Within r²SCAN, FeCuAl (#129) is found to have a calculated band gap of 0.0 eV.
CuCd2GaTe4 (#121) was studied in the study of doping limits (r²SCAN, against HSE06's band edges), where its n-type Fermi-level limit below E_C equals 0.37 eV, its Fermi-level limit for hole doping, measured upward from the top of the valence band equals 0.23 eV and its higher of the two doping limits, each measured into the gap from its band edge equals 0.37 eV.
AuSi7O16 (#5) was studied in HSE, where its calculated band gap equals 1.1 eV.
Pb on Lu's site in fergusonite LuNbO4 (C2/c) was studied in the study of a defect (r²SCAN, against HSE06's band edges), where its defect formation energy at mid-gap under the most favorable growth conditions equals 1.09 eV.
Within r²SCAN, the (0001) facet of Ti3Fe2Si3 (#193) is found to have a surface energy per unit area of 2.1 J/m2.
Within r²SCAN+rVV10, ordered WTe0.5S1.5 (#44) is found to have a bulk modulus B_0 of 48 GPa.
Within r²SCAN, Sc3Zr4N8 (#12) is found to have a modulus of elasticity in shear of 157 GPa and a Young's modulus of elasticity of 378 GPa.
Within r²SCAN+rVV10, the (010) surface of black P (Cmce) is found to have an ionization energy of 4.7 eV.
Bi7Ga16AsS32 (#79) was studied in r²SCANh, where its calculated band gap in the presence of spin-orbit coupling equals 2.49 eV, its ρ equals 4.44 g/cm^3 and its energy above the convex hull of competing phases equals 10 meV atom⁻¹.
The (111) facet of Pd5PbP (#123) was studied in r²SCAN, where its surface energy per unit area equals 1.2 J/m2.
TiSi (titanium monosilicide) (#194) was studied in r²SCAN, where its formation enthalpy equals -0.4 eV per atom. In the lab, TiSi (orthorhombic, Pnma) shows a formation enthalpy of -39.2 kcal/mol.
Within the study of a defect (r²SCAN+rVV10, against HSE06's band edges), a Fe substitutional on Sn (Fe_Sn) in Ag2CdSnSe2S2 (#5) is found to have a defect formation energy at mid-gap under the most favorable growth conditions of 1.02 eV.
Within r²SCAN+rVV10, BaLa2Te3 (#164) is found to have a total magnetic moment per atom of 0.0 μ_B/atom.
The (001) surface of GaSn2Bi (I-42d) was studied in r²SCAN (remark: on the GaBi side of (001), O next to Ga, H to Ga and Sn), where its activation barrier E_a for H2O(ads) dissociation calculated with the r2SCAN functional equals 1.08 eV, its E_a(H2O(g) dissociative adsorption, r2SCAN) equals 0.67 eV, its r2SCAN energy of H2O fragments coadsorbed on neighboring sites equals -0.23 eV and its TS energy for H2O bond scission calculated with the r2SCAN meta-GGA equals 0.667 eV.
A neutral N vacancy in NaHf5N6 (C2/m) (N-rich) was studied in r²SCAN, where its defect formation enthalpy ΔH_f equals 4.0 eV.
Within r²SCAN+rVV10, Pr2TeS (R3m) is found to have a bulk modulus B_0 of 75 GPa.